Calculated properties

tetragonal MgHgS2 (I-42d, tetragonal) by r²SCAN => largest Pockels coefficient 9.20 pm/V, largest n3r 118 pm/V, largest n3r over the permittivity along the field 8.89 pm/V
Rb2TeSe2 (Cmc21) by r2SCAN and r2SCAN+rVV10 => largest Pockels coefficient 54.9 pm/V, largest n3r 1180 pm/V, largest n3r over the permittivity along the field 101 pm/V
monoclinic ZnZrNb2O8 (P2, monoclinic) by r²SCAN => largest Pockels coefficient 3.22 pm/V, largest n3r 36.9 pm/V, largest n3r over the permittivity along the field 0.99 pm/V
Cu2ZnTiS4 (I-42m) by r²SCAN => largest Pockels coefficient 4.22 pm/V, largest n3r 133 pm/V, largest n3r over the permittivity along the field 10.1 pm/V
triclinic AsTeS2 (P1, triclinic) by r2SCAN and r2SCAN+rVV10 => largest Pockels coefficient 10.7 pm/V, largest n3r 327 pm/V, largest n3r over the permittivity along the field 29.8 pm/V
hexagonal Zn2Sn3O8 (P63mc, hexagonal) by r²SCAN => largest Pockels coefficient 1.28 pm/V, largest n3r 8.74 pm/V, largest n3r over the permittivity along the field 0.77 pm/V
half-Heusler HfCoSb by r²SCAN => largest Pockels coefficient 0.55 pm/V, largest n3r 36.1 pm/V, largest n3r over the permittivity along the field 1.48 pm/V, refractive index 4.034
gallosilicate sodalite Na4Ga3Si3O12Cl by r²SCAN => largest Pockels coefficient 0.86 pm/V, largest n3r 3.08 pm/V, largest n3r over the permittivity along the field 0.60 pm/V, refractive index 1.53
MgHgCd2S4 (I-42m) by r2SCAN and r2SCAN+rVV10 => largest Pockels coefficient 5.53 pm/V, largest n3r 70.9 pm/V, largest n3r over the permittivity along the field 6.88 pm/V
orthorhombic ZnBeTe2 (Pna21, orthorhombic) by r2SCAN and r2SCAN+rVV10 => largest Pockels coefficient 2.24 pm/V, largest n3r 45.5 pm/V, largest n3r over the permittivity along the field 4.79 pm/V
tetragonal In2S3 (I41md, tetragonal) by r2SCAN and r2SCAN+rVV10 => largest Pockels coefficient 2.54 pm/V, largest n3r 23.0 pm/V, largest n3r over the permittivity along the field 3.56 pm/V
triclinic ZnInGaSe2S2 (P1, triclinic) by r²SCAN => largest Pockels coefficient 4.22 pm/V, largest n3r 62.7 pm/V, largest n3r over the permittivity along the field 6.54 pm/V
orthorhombic In4AsP3 (Amm2, orthorhombic) by r2SCAN and r2SCAN+rVV10 => largest Pockels coefficient 3.09 pm/V, largest n3r 101 pm/V, largest n3r over the permittivity along the field 7.70 pm/V
Ag2SiSe3 (Cc) by r2SCAN and r2SCAN+rVV10 => largest Pockels coefficient 5.62 pm/V, largest n3r 98.0 pm/V, largest n3r over the permittivity along the field 10.7 pm/V
chalcopyrite MgSnSb2 by r2SCAN and r2SCAN+rVV10 => largest Pockels coefficient 7.46 pm/V, largest n3r 305 pm/V, largest n3r over the permittivity along the field 22.5 pm/V
orthorhombic TlAgTeO3 (Iba2, orthorhombic) by r2SCAN and r2SCAN+rVV10 => largest Pockels coefficient 1.94 pm/V, largest n3r 24.5 pm/V, largest n3r over the permittivity along the field 1.69 pm/V